Computed values

When Ag<sub>2</sub>BeSnS<sub>4</sub> in I-42m is calculated with DFT (r2SCAN), the calculated least direct gap is 0.76 eV.

We ran hybrid DFT (HSE06) on calcite-type AlBO3 in R-3c and found that its calculated least direct gap is 8.09 eV, its density is 3.61 g/cm³ and its energy above competing phases is 26 meV/atom.

When CuZn<sub>2</sub>GaSe<sub>4</sub> in I-4 is calculated with hybrid DFT (HSE06), the calculated least direct gap is 1.68 eV.

When CaBi<sub>2</sub>Se<sub>4</sub> in R-3m is calculated with HSE06+D3, the calculated least direct gap is 1.14 eV, the density is 6.86 g/cm³ and the energy above competing phases is 20 meV/atom.

We ran hybrid DFT (HSE06) on BeGeP2 in I-42d and found that its calculated least direct gap is 1.92 eV.

We ran hybrid DFT (HSE06) on rock-salt SrO in Fm-3m and found that its calculated least direct gap is 4.88 eV. In the lab, it shows a smallest direct gap of 5.79 eV (NaCl type, single crystal, 2 K, direct gap at X point).

When Ba<sub>2</sub>CrTaO<sub>6</sub> in P6<sub>3</sub>/mmc is calculated with hybrid DFT (HSE06), the calculated least direct gap is 3.87 eV.

We ran hybrid DFT (HSE06) on Ga<sub>2</sub>GeO<sub>5</sub> in Pnnm and found that its calculated least direct gap is 4.50 eV, its calculated band gap with spin-orbit coupling is 4.50 eV, its density is 4.92 g/cm³ and its energy above competing phases is -4 meV/atom. Experimentally, it has a density of 4.98 g/cm³.

When ZnGeO<sub>3</sub> ilmenite is calculated with hybrid DFT (HSE06), the calculated least direct gap is 4.56 eV.

When ZnAl<sub>2</sub>S<sub>4</sub> in P-3m1 is calculated with HSE06+D3, the calculated least direct gap is 2.00 eV, the density is 3.04 g/cm³ and the energy above competing phases is 192 meV/atom. As measured, ZnAl2S4 (wurtzite, P63mc) has a density of 2.65 g/cm³ (experimental density).

We ran DFT (r2SCAN) on BiSbTe<sub>3</sub> in Pnma and found that its calculated least direct gap is 0.90 eV.

When Cu<sub>2</sub>Al<sub>2</sub>Se<sub>3</sub>S in C2 is calculated with hybrid DFT (HSE06), the calculated least direct gap is 2.51 eV and the calculated band gap with spin-orbit coupling is 2.48 eV.

When phoenicochroite (Pb<sub>2</sub>CrO<sub>5</sub>) is calculated with r2SCAN0, the calculated least direct gap is 4.13 eV, the density is 7.04 g/cm³ and the energy above competing phases is 55 meV/atom. In the lab, it shows a density of 7.073 g/cm³ (phoenicochroite, from unit cell, X-ray).

We ran hybrid DFT (HSE06) on La<sub>2</sub>TiO<sub>5</sub> in Pnma and found that its calculated least direct gap is 5.26 eV and its calculated band gap with spin-orbit coupling is 5.12 eV.

When Ba<sub>2</sub>Sc<sub>2</sub>O<sub>5</sub> in Ima2 is calculated with hybrid DFT (HSE06), the calculated least direct gap is 4.31 eV, the density is 5.05 g/cm³ and the energy above competing phases is 23 meV/atom.

When Tl<sub>3</sub>SiTe<sub>3</sub> in P-1 is calculated with r2SCAN+rVV10, the calculated least direct gap is 1.22 eV.

We ran hybrid DFT (HSE06) on MnVO<sub>4</sub> in Cmcm and found that its calculated least direct gap is 2.96 eV, its density is 4.00 g/cm³ and its energy above competing phases is 19 meV/atom.

We ran hybrid DFT (HSE06) on Tl<sub>3</sub>NbSe<sub>4</sub> in I-43m and found that its calculated least direct gap is 2.61 eV and its calculated band gap with spin-orbit coupling is 2.25 eV.

We ran hybrid DFT (HSE06) on benitoite-type BaTiSi<sub>3</sub>O<sub>9</sub> and found that its calculated least direct gap is 5.06 eV and its calculated band gap with spin-orbit coupling is 5.04 eV.

When KLiTe in P4/nmm is calculated with hybrid DFT (HSE06), the calculated least direct gap is 3.28 eV.

We ran hybrid DFT (HSE06) on Ag<sub>3</sub>Pb<sub>2</sub>Cl<sub>7</sub> in Cm and found that its calculated least direct gap is 3.68 eV.

We ran DFT (r2SCAN) on Tm<sub>4</sub>B<sub>6</sub>O<sub>15</sub> in C2/c (remark: 4f levels left out) and found that its calculated least direct gap is 6.48 eV.

We ran hybrid DFT (HSE06) on Ca<sub>3</sub>MoO<sub>6</sub> in P2<sub>1</sub>/c and found that its calculated least direct gap is 4.00 eV.

When MgAl<sub>2</sub>SiN<sub>4</sub> in I-42m is calculated with hybrid DFT (HSE06), the calculated least direct gap is 4.69 eV.